Calculated properties

amorphous In-Ga oxide (In:Ga = 1:1), O atom (bonded to 1 In and 2 Ga; 3.72 Å from the defect) (the lower in coupling of 2 such) at interstitial H (charge -1; as a hydroxyl; nearest metals In at 2.4 Å, Ga at 2.6 Å, In at 2.8 Å, Ga at 3.1 Å and Ga at 3.3 Å)
functional: r²SCAN
remark: such values missed their lab check; a learned potential made the glass; metals trap two of the electrons, and in HSE06 such forms are almost never as stable as charge +1
¹⁷O quadrupole coupling constant (C_Q): 4.09 MHz
asymmetry parameter η of the electric field gradient tensor: 0.02

Ga2O3 with an amorphous structure, O atom (bonded to 3 Ga; 2.82 Å from the defect) at interstitial H (charge +1; as a hydroxyl; nearest metals Ga at 2.4 Å, Ga at 2.5 Å, Ga at 2.8 Å, Ga at 3.0 Å and Ga at 3.1 Å)
functional: HSE06 on r2SCAN geometries
remark: such values missed their lab check; a learned potential made the glass; includes a lasting rearrangement of the glass
¹⁷O quadrupole coupling constant (C_Q): 5.29 MHz

amorphous InGaZnO_x (In/Ga/Zn molar ratio 1/4/1), O atom (bonded to 1 In, 2 Ga and 1 Zn; to 1 In, 1 Ga and 1 Zn without the defect; 2.41 Å from the defect) at interstitial H (charge -1; as H on metal; nearest metals Zn at 1.7 Å, Zn at 1.7 Å, Ga at 2.6 Å, Ga at 3.1 Å and In at 3.3 Å)
functional: LAK on r2SCAN geometries
remark: such values missed their lab check; a learned potential made the glass; usually not the lowest form at this charge
¹⁷O quadrupole coupling constant (C_Q): 4.57 MHz

indium zinc oxide (amorphous, 1 In per 2 Zn), O atom (bonded to 4 Zn; 2.83 Å from the defect) at an O vacancy holding one H (charge -1; as H on metal; the missing O was bonded to 4 Zn; nearest metals Zn at 1.7 Å, Zn at 1.7 Å, Zn at 1.9 Å, Zn at 2.3 Å and Zn at 3.2 Å)
functional: HSE06 on r2SCAN geometries
remark: such values missed their lab check; a learned potential made the glass; it may ionize in a larger cell; metals trap two of the electrons, and in HSE06 such forms are almost never as stable as charge +1
¹⁷O quadrupole coupling constant (C_Q): 4.84 MHz

amorphous InGaZnO_x (In/Ga/Zn molar ratio 5/1/6), O atom (bonded to 1 In and 3 Zn; 3.43 Å from the defect) at an O vacancy holding one H (charge +1; as H on metal; the missing O was bonded to 1 In and 2 Zn; nearest metals Zn at 1.9 Å, Zn at 2.0 Å, In at 2.3 Å, Zn at 2.8 Å and Zn at 3.1 Å)
functional: LAK on r2SCAN geometries
remark: such values missed their lab check; a learned potential made the glass; includes a lasting rearrangement of the glass
¹⁷O quadrupole coupling constant (C_Q): 1.92 MHz

amorphous InGaZnO_x (In/Ga/Zn molar ratio 2/3/1), O atom (bonded to 1 In and 2 Ga; 3.37 Å from the defect) at interstitial H (charge -1; as H on metal; nearest metals Ga at 1.9 Å, In at 1.9 Å, Ga at 3.0 Å, Ga at 3.2 Å and Ga at 3.3 Å)
functional: HSE06 on r2SCAN geometries
remark: such values missed their lab check; a learned potential made the glass; usually not the lowest form at this charge
¹⁷O quadrupole coupling constant (C_Q): 5.68 MHz

indium zinc oxide (amorphous, 2 In per 1 Zn), O atom (bonded to 3 In and 1 Zn at 2.05 to 2.34 Å), defect-free, quenched sample 8
functional: HSE06 on r2SCAN geometries
remark: such values missed their lab check; a learned potential made the glass
¹⁷O quadrupole coupling constant (C_Q): -3.78 MHz

indium zinc oxide (amorphous, 1 In per 1 Zn), O atom (bonded to 2 In and 2 Zn; to 2 In and 1 Zn without the defect; 2.65 Å from the defect) at interstitial H (charge -1; as H on metal; nearest metals In at 1.9 Å, Zn at 2.0 Å, In at 2.2 Å, In at 3.0 Å and In at 3.4 Å)
functional: HSE06 on r2SCAN geometries
remark: such values missed their lab check; a learned potential made the glass; usually not the lowest form at this charge; includes a lasting rearrangement of the glass
¹⁷O quadrupole coupling constant (C_Q): 1.88 MHz

indium zinc oxide (amorphous, 5 In per 1 Zn), O atom (bonded to 4 In at 2.08 to 2.27 Å), defect-free, quenched sample 5
functional: HSE06 on r2SCAN geometries
remark: such values missed their lab check; a learned potential made the glass; the sign means little, as η is near 1
¹⁷O quadrupole coupling constant (C_Q): 2.70 MHz

amorphous In-Ga-Zn oxide (In:Ga:Zn = 1:2:1), O atom (bonded to 1 In and 2 Ga; 3.69 Å from the defect) at an O vacancy (charge 0; the missing O was bonded to 1 In, 1 Ga and 1 Zn; nearest metals In at 1.3 Å, Ga at 1.7 Å, Zn at 3.2 Å, In at 3.4 Å and Zn at 3.5 Å)
functional: LAK on r2SCAN geometries
remark: such values missed their lab check; a learned potential made the glass; includes a lasting rearrangement of the glass
¹⁷O quadrupole coupling constant (C_Q): 4.55 MHz

amorphous In-Ga-Zn oxide (In:Ga:Zn = 3:1:1), O atom (bonded to 3 In; 2.82 Å from the defect) at interstitial H (charge -1; as H on metal; nearest metals In at 1.8 Å, In at 1.9 Å, In at 3.1 Å, In at 3.3 Å and Ga at 3.4 Å)
functional: HSE06 on r2SCAN geometries
remark: such values missed their lab check; a learned potential made the glass; usually not the lowest form at this charge
¹⁷O quadrupole coupling constant (C_Q): 5.11 MHz

amorphous InGaZnO_x (In/Ga/Zn molar ratio 10/1/1), O atom (bonded to 2 In and 1 Ga; 2.59 Å from the defect) at interstitial H (charge -1; as a hydroxyl; nearest metals Zn at 2.5 Å, In at 2.6 Å, In at 2.8 Å, In at 2.9 Å and In at 3.3 Å)
functional: LAK on r2SCAN geometries
remark: such values missed their lab check; a learned potential made the glass; it may ionize in a larger cell; metals trap two of the electrons, and in HSE06 such forms are almost never as stable as charge +1
¹⁷O quadrupole coupling constant (C_Q): 4.53 MHz

gallium zinc oxide (amorphous, 5 Ga per 1 Zn), O atom (bonded to 3 Ga and 1 Zn; to 2 Ga and 1 Zn without the defect; 2.32 Å from the defect) at an O vacancy holding one H (charge -1; as H on metal; the missing O was bonded to 3 Ga; nearest metals Ga at 1.8 Å, Ga at 1.8 Å, Ga at 2.5 Å, Ga at 3.4 Å and Ga at 3.7 Å)
functional: LAK on r2SCAN geometries
remark: such values missed their lab check; a learned potential made the glass; metals trap two of the electrons
¹⁷O quadrupole coupling constant (C_Q): 1.81 MHz

amorphous Ga-Zn oxide (Ga:Zn = 1:5), O atom (neighbours Ga at 1.90 Å (which has 4 O), Ga at 2.02 Å (5 O), Zn at 2.06 Å (4 O), Zn at 2.12 Å (4 O); 3.36 Å from the defect) at an O vacancy (charge +2; the missing O was bonded to 1 Ga and 2 Zn; nearest metals Zn at 1.8 Å, Zn at 1.8 Å, Ga at 2.9 Å, Zn at 3.1 Å and Zn at 3.5 Å)
functional: LAK on r2SCAN geometries
remark: such values missed their lab check; a learned potential made the glass
¹⁷O quadrupole coupling constant (C_Q): 3.03 MHz
asymmetry parameter η of the electric field gradient tensor: 0.55

indium gallium oxide (amorphous, 1 In per 2 Ga), O atom (bonded to 1 In and 2 Ga; 2.33 Å from the defect) at an O vacancy (charge +2; the missing O was bonded to 1 In and 2 Ga; nearest metals Ga at 2.0 Å, Ga at 2.1 Å, In at 2.2 Å, Ga at 3.3 Å and Ga at 3.5 Å)
functional: HSE06 on r2SCAN geometries
remark: such values missed their lab check; a learned potential made the glass
¹⁷O quadrupole coupling constant (C_Q): 6.34 MHz

gallium zinc oxide (amorphous, 1 Ga per 2 Zn), O atom (bonded to 1 Ga and 2 Zn; 3.29 Å from the defect) at an O vacancy holding one H (charge -1; as H on metal; the missing O was bonded to 4 Zn; nearest metals Zn at 1.7 Å, Zn at 2.0 Å, Zn at 2.3 Å, Zn at 2.7 Å and Zn at 3.3 Å)
functional: LAK on r2SCAN geometries
remark: such values missed their lab check; a learned potential made the glass; it may ionize in a larger cell; metals trap two of the electrons, and in HSE06 such forms are almost never as stable as charge +1; includes a lasting rearrangement of the glass
¹⁷O quadrupole coupling constant (C_Q): 4.73 MHz